Calculated properties

RbKCa2Sb2 (P4mm) (T = 300 K) was studied in r²SCAN+rVV10, where its phonon thermal conductivity (κph) equals 1.3 W/m-K, its lattice thermal conductivity κ_pure of isotopically pure material equals 1.3 W/m-K, its lattice contribution to the thermal conductivity with 100 nm grains equals 1.0 W/m-K, its thermal diffusivity α (lattice only) equals 1.3 mm²/s, its volumetric heat capacity at constant volume equals 1.02 MJ/(m³ K) and its Cv-weighted anharmonic phonon linewidth as % of frequency equals 3.6.
Within r²SCAN+U, CuCoPdO4 (Imma) (at 600 K) is found to have a phonon thermal conductivity (κph) of 8.5 W/m-K, a lattice thermal conductivity κ_pure of isotopically pure material of 8.6 W/m-K, a lattice contribution to the thermal conductivity with 100 nm grains of 5.6 W/m-K, a thermal diffusivity α (lattice only) of 2.3 mm²/s, a volumetric heat capacity at constant volume of 3.73 MJ/(m³ K) and a Cv-weighted anharmonic phonon linewidth as % of frequency of 2.2.
La5O2NS4 (C2/m) (at 300 K) was studied in r2SCAN, where its lattice contribution to the thermal conductivity parallel to a equals 2.9 W/m-K, its b-direction phonon thermal conductivity kph equals 4.4 W/m-K and its κL along c equals 1.9 W/m-K.
Ba2AgSbO6 (I4/m) (T = 300 K) was studied in r2SCAN, where its phonon thermal conductivity (κph) equals 2.0 W/m-K, its lattice thermal conductivity κ_pure of isotopically pure material equals 2.1 W/m-K, its lattice contribution to the thermal conductivity with 100 nm grains equals 1.7 W/m-K, its thermal diffusivity α (lattice only) equals 0.86 mm²/s, its volumetric heat capacity at constant volume equals 2.37 MJ/(m³ K) and its Cv-weighted anharmonic phonon linewidth as % of frequency equals 7.4.
Within r2SCAN, InRuO4 (P21/c) (T = 300 K) is found to have a phonon thermal conductivity (κph) of 12 W/m-K, a lattice thermal conductivity κ_pure of isotopically pure material of 12 W/m-K, a lattice contribution to the thermal conductivity with 100 nm grains of 7.1 W/m-K, a thermal diffusivity α (lattice only) of 4.4 mm²/s, a volumetric heat capacity at constant volume of 2.69 MJ/(m³ K) and a Cv-weighted anharmonic phonon linewidth as % of frequency of 1.5.
Within r²SCAN+rVV10, Sr4AsPBr2 (P2/m) (T = 600 K) is found to have a lattice contribution to the thermal conductivity parallel to a of 1.1 W/m-K, a b-direction phonon thermal conductivity kph of 1.1 W/m-K and a κL along c of 0.73 W/m-K.
ZnMnF4 (P21/c) (at 300 K) was studied in r²SCAN+U, where its lattice contribution to the thermal conductivity parallel to a equals 5.3 W/m-K, its b-direction phonon thermal conductivity kph equals 5.0 W/m-K and its κL along c equals 5.5 W/m-K.
Li4P2O7 (P-1) (at 300 K) was studied in r2SCAN, where its phonon thermal conductivity (κph) equals 5.7 W/m-K, its lattice thermal conductivity κ_pure of isotopically pure material equals 5.7 W/m-K, its lattice contribution to the thermal conductivity with 100 nm grains equals 3.6 W/m-K, its thermal diffusivity α (lattice only) equals 2.3 mm²/s, its volumetric heat capacity at constant volume equals 2.44 MJ/(m³ K) and its Cv-weighted anharmonic phonon linewidth as % of frequency equals 2.8.
CuCo4InSe8 (F-43m) (at 600 K) was studied in r2SCAN, where its phonon thermal conductivity (κph) equals 3.7 W/m-K, its lattice thermal conductivity κ_pure of isotopically pure material equals 3.7 W/m-K, its lattice contribution to the thermal conductivity with 100 nm grains equals 2.4 W/m-K, its thermal diffusivity α (lattice only) equals 1.7 mm²/s, its volumetric heat capacity at constant volume equals 2.13 MJ/(m³ K) and its Cv-weighted anharmonic phonon linewidth as % of frequency equals 2.2.
InTaO4 (Pnc2) (T = 600 K) was studied in r2SCAN, where its lattice contribution to the thermal conductivity parallel to a equals 5.8 W/m-K, its b-direction phonon thermal conductivity kph equals 5.4 W/m-K and its κL along c equals 4.4 W/m-K.
ZnGaPS (R3m) (T = 300 K) was studied in r2SCAN, where its lattice contribution to the thermal conductivity parallel to a equals 30 W/m-K, its b-direction phonon thermal conductivity kph equals 30 W/m-K and its κL along c equals 33 W/m-K.
Within r2SCAN, Na3La9O3(BO3)8 (P-62m) (T = 600 K) is found to have a lattice contribution to the thermal conductivity parallel to a of 1.5 W/m-K, a b-direction phonon thermal conductivity kph of 1.5 W/m-K and a κL along c of 1.3 W/m-K.
Within r2SCAN, Hg3OCl4 (P213) (T = 300 K) is found to have a phonon thermal conductivity (κph) of 0.37 W/m-K, a lattice thermal conductivity κ_pure of isotopically pure material of 0.37 W/m-K, a lattice contribution to the thermal conductivity with 100 nm grains of 0.34 W/m-K, a thermal diffusivity α (lattice only) of 0.24 mm²/s, a volumetric heat capacity at constant volume of 1.52 MJ/(m³ K) and a Cv-weighted anharmonic phonon linewidth as % of frequency of 7.9.
γ-TiCu (T = 600 K) was studied in r2SCAN (remark: metallic, and in good metals electrons carry most of the heat; by r2SCAN, their part is 39 W/(m K) at 300 K; the lattice part leaves out scattering by electrons, so may be too high), where its phonon thermal conductivity (κph) equals 5.2 W/m-K, its lattice thermal conductivity κ_pure of isotopically pure material equals 5.2 W/m-K, its lattice contribution to the thermal conductivity with 100 nm grains equals 4.3 W/m-K, its thermal diffusivity α (lattice only) equals 1.8 mm²/s, its volumetric heat capacity at constant volume equals 2.88 MJ/(m³ K) and its Cv-weighted anharmonic phonon linewidth as % of frequency equals 2.5.
Within r2SCAN, kyanite-type Al2GeO5 (T = 300 K) is found to have a lattice contribution to the thermal conductivity parallel to a of 23 W/m-K, a b-direction phonon thermal conductivity kph of 20 W/m-K and a κL along c of 23 W/m-K.
ZnSnSbP (I212121) (T = 300 K) was studied in r²SCAN+rVV10, where its lattice contribution to the thermal conductivity parallel to a equals 13 W/m-K, its b-direction phonon thermal conductivity kph equals 15 W/m-K and its κL along c equals 11 W/m-K.
Sr3ErRhO6 (R-3c) (at 600 K) was studied in r2SCAN, where its phonon thermal conductivity (κph) equals 2.9 W/m-K, its lattice thermal conductivity κ_pure of isotopically pure material equals 2.9 W/m-K, its lattice contribution to the thermal conductivity with 100 nm grains equals 2.4 W/m-K, its thermal diffusivity α (lattice only) equals 1.0 mm²/s, its volumetric heat capacity at constant volume equals 2.80 MJ/(m³ K) and its Cv-weighted anharmonic phonon linewidth as % of frequency equals 3.8.
Within r2SCAN, ZnBeSe2 (I-42d) (T = 300 K) is found to have a phonon thermal conductivity (κph) of 18 W/m-K, a lattice thermal conductivity κ_pure of isotopically pure material of 19 W/m-K, a lattice contribution to the thermal conductivity with 100 nm grains of 7.2 W/m-K, a thermal diffusivity α (lattice only) of 9.7 mm²/s, a volumetric heat capacity at constant volume of 1.84 MJ/(m³ K) and a Cv-weighted anharmonic phonon linewidth as % of frequency of 0.55.
MoO2F2 (Cmcm) (T = 300 K) was studied in r²SCAN+rVV10, where its lattice contribution to the thermal conductivity parallel to a equals 6.2 W/m-K, its b-direction phonon thermal conductivity kph equals 6.0 W/m-K and its κL along c equals 1.5 W/m-K.
Within r²SCAN+rVV10, Sr3Se2S (P-3m1) (T = 600 K) is found to have a lattice contribution to the thermal conductivity parallel to a of 4.0 W/m-K, a b-direction phonon thermal conductivity kph of 4.0 W/m-K and a κL along c of 3.9 W/m-K.
Within r2SCAN, GdTa3O9 (C2/m) (T = 300 K) is found to have a phonon thermal conductivity (κph) of 4.6 W/m-K, a lattice thermal conductivity κ_pure of isotopically pure material of 4.6 W/m-K, a lattice contribution to the thermal conductivity with 100 nm grains of 3.4 W/m-K, a thermal diffusivity α (lattice only) of 1.7 mm²/s, a volumetric heat capacity at constant volume of 2.67 MJ/(m³ K) and a Cv-weighted anharmonic phonon linewidth as % of frequency of 2.6.
Within r2SCAN, Hf2ZrNi4Sb4 (I-42m) (at 600 K) is found to have a phonon thermal conductivity (κph) of 4.1 W/m-K, a lattice thermal conductivity κ_pure of isotopically pure material of 4.2 W/m-K, a lattice contribution to the thermal conductivity with 100 nm grains of 2.8 W/m-K, a thermal diffusivity α (lattice only) of 2.0 mm²/s, a volumetric heat capacity at constant volume of 2.05 MJ/(m³ K) and a Cv-weighted anharmonic phonon linewidth as % of frequency of 1.6.
V2OF5 (P1) (T = 300 K) was studied in r²SCAN+U, where its lattice contribution to the thermal conductivity parallel to a equals 5.7 W/m-K, its b-direction phonon thermal conductivity kph equals 5.8 W/m-K and its κL along c equals 7.2 W/m-K.
Within r2SCAN, CuInAl4S8 (R3m) (T = 600 K) is found to have a lattice contribution to the thermal conductivity parallel to a of 2.3 W/m-K, a b-direction phonon thermal conductivity kph of 2.3 W/m-K and a κL along c of 2.7 W/m-K.